Calculated properties

| formula | space group | case | expt. | method | remark | result |
|---|---|---|---|---|---|---|
| MgSiAs2O8 | Amm2 | -2% uniaxial deformation along [010] | - | PBEsol | - | calculated energy gap 2.12 eV |
| SiO2 | P6322 | - | SiO2 (quartz, P3121): band gap = 9.0 eV (approximate) | r2SCAN+D3(BJ) | - | calculated energy gap 6.20 eV |
| Sr2CaPb3O9 | Cmmm | - | - | LDA | - | density 7.396 g/cc; mean nearest-neighbour distance 2.200 Å; unit-cell edge length a 5.926 Å; unit-cell parameter b 17.88 Å; lattice parameter c 4.157 Å; mean Pb-site bond distance (CN = 6) 2.106 Å |
| CSi9 | I-4 | - | - | HSE03 | - | calculated energy gap 1.18 eV |
| In2GaAlN4 | Cm | +2.25% uniaxial strain along [100] | - | HSE06@PBE | - | calculated energy gap 1.65 eV |
| Y2ScAlO6 | P-6m2 | at 9 GPa | - | MS2 | - | electron effective mass 0.86 m_0 |
| Cs2PtAuH6 | Fm-3m | - | - | PW91 | - | wavenumber of the lowest-lying optical phonon at the Brillouin zone centre (negative if imaginary) 19.40 1/cm |
| ordered Ge0.25Si0.75 | R3m | +1.5% equibiaxial strain in (0001) | - | PBEsol | - | lattice strain Δd/d_0 of the (0001) planes -0.618 % |
| TiTa2W3 | P2/m | +1.2% equibiaxial strain in (100) | - | PET-MAD-S 1.6 (machine-learned potential) | - | volume 16.8 A^3/atom |
| CuIn4 | C2/m | at 6 GPa | - | PBEsol | - | calculated energy gap 0.00 eV |
| Ti2Nb3CrN6 | P3m1 | +2% uniaxial strain along [11-20] | - | WC | - | DOS within ~0.4 eV of E_F 0.425 states/eV per atom; spin polarization near the Fermi level -1.80 %; highest spin moment of any atom 2.177 μ_B |
| SnSSe | P3m1 | - | - | rev-vdW-DF2 | - | volume 24.6 A^3/atom |
| TaNbSSe3 | P3m1 | - | - | PBE+D3(BJ) | - | formation energy -0.92 eV/atom |
| NbMoS4 | - | two-dimensional crystal, strained -1% along both in-plane axes | - | LDA | - | DOS within ~0.2 eV of E_F 0.525 states/eV per atom; strain energy per atom 3.616 meV/atom; mean in-plane stress (σ_xx + σ_yy)/2 (negative in compression) -1.602 N/m |
| ScYAlN3 | P3m1 | - | - | HSE06 | - | calculated energy gap 3.30 eV |
| La2CoZrO6 | Fm-3m | - | - | PBE | not the ground state | highest spin moment of any atom 2.453 μ_B |